[r2SCAN] ZrTaGa (space group Fmmm): color coordinate L* = 76, CIELAB a* (+ red, − green) = 2, b* value = 0.00, C* value in CIELAB color space = 2
[r²SCAN+rVV10] hexagonal Y6PtSb2 (space group No. 189): rigidity modulus = 38.6 GPa, Young's modulus = 97.9 GPa, Poisson's ratio ν = 0.27, theoretical density = 6.58 g/cc, bulk modulus (K) = 70.3 GPa, A_U = 0.23
[r²SCAN+rVV10] triclinic C32H30Cl4N4O4 (space group No. 2): energy offset between the first and second valence bands = 0.25 eV
[r²SCAN+rVV10] LuTeAt (space group Pmmn): hole density-of-states effective mass = 0.64 mₑ, effective density of states in the valence band at 300 K = 1.3e+19 per cm³, energy offset between the first and second valence bands = 0.09 eV